DFT results

r2SCAN+rVV10 gives the reaction O-BCl2* + H2O2 → O-BCl(OOH)* + HCl (co-reactant's ligand exchange; following O-H* + BCl3 → O-BCl2* + HCl; the grafted B is bonded to one O of the surface) on α-cristobalite SiO2(101) at a hydroxyl coverage of 4.9 nm⁻² (one OH per silanol Si) (calculated in a cell of 1.63 square nanometers) (remark: this method missed its lab check on barriers) an activation barrier (from the adsorbed state) of 0.31 eV, a transition-state energy (relative to the separated reactants) of -0.58 eV, a reverse barrier (from the adsorbed products) of 0.40 eV and an overall barrier (largest rise from any state to a later one, desorption included) of 0.52 eV.
RPBE//r2SCAN+rVV10 predicts that the etch step *TiF + *O + HF(g) + H2O(g) → *TiF-F + *O-H + H2O(g), where F is shared with Ti (HF splitting its H-F bond over TiF and O, with H2O as the proton's relay) on fluorinated anatase TiO2(101), with 5.2 terminal F and 5.2 bridging F per nm² (at a site with one Ti that starts bonded to O at 1.86, O at 1.93, O at 1.93, O at 1.96, O at 2.00 and F at 1.98 Å, 1.16 nm² cell) (remark: not checked against measurements; a barrierless path may exist; a higher saddle may lie on the way; the saddle covers only a later part of the step) has an activation barrier (from the adsorbed state) of 1.25 eV, a transition-state energy (relative to the separated reactants) of 1.08 eV and an overall barrier (largest rise from any state to a later one, desorption included) of 1.46 eV.